formula	system	theory	remark	result
amorphous HfO2 with 6.7 OH/nm²	reaction [C4H9S]* + LaCp3 → C5H5* + [C4H9S]La(C5H5)2* (LaCp3 = tris(cyclopentadienyl)lanthanum) at a full inhibitor layer of butanethiol (bound by BuSH + OH* → C4H9S* + H2O; 3.3 per nm²), 1.19 nm² surface unit cell	optB88-vdW//r2SCAN+rVV10	not checked against measurements; in the adsorbed product the ligand only bridges to the surface; one patch of a glass that a learned potential made	reaction energy before product desorption, relative to the separated reactants -0.73 eV
amorphous SiO2 with 4.1 OH/nm²	reaction O-[C3H9Si]* + GaMe3 → O-GaMe2* + [C3H9Si]Me (GaMe3 = trimethylgallium) at a full inhibitor layer of (dimethylamino)trimethylsilane (bound by SiMe3(NMe2) + H* → SiC3H9* + C2H7N; 2.8 per nm²), A = 1.45 nm², P = 10 Pa	transition-state theory on optB88-vdW//r2SCAN+rVV10	not checked against measurements; one patch of a glass that a learned potential made; the slab has a lower form; with estimated vibrations	log10 of the net rate per site in s⁻¹ at 150 °C, ignoring competing reactions -22.6; log10 of the net rate per site in s⁻¹ at 250 °C, ignoring competing reactions -18.8; log10 of the net rate per site in s⁻¹ at 350 °C, ignoring competing reactions -16.3
clean (100) surface of TiN	reaction MoCl5 → MoCl4* + Cl* at a full inhibitor layer of phenylphosphonic acid (bound by PhPO3H2 → PC6H6O3* + ½ H2; 4.5 per nm²), A = 1.78 nm², P = 10 Pa	transition-state theory on r2SCAN+rVV10	not checked against measurements; a product has no bond to the surface, and might desorb; each molecule is taken to wait as the bound ion; from a constrained structure, not a true saddle; the adsorbed precursor is ionized, so this holds only at about one per cell; the product can fall back, so it assumes a further step that takes 1 s; the top may be a constrained point on the way into the layer; with estimated vibrations	log10 of the net rate per site in s⁻¹ at 250 °C, ignoring competing reactions -2.9; log10 of the net rate per site in s⁻¹ at 400 °C, ignoring competing reactions -2.3; log10 of the net rate per site in s⁻¹ at 550 °C, ignoring competing reactions -4.0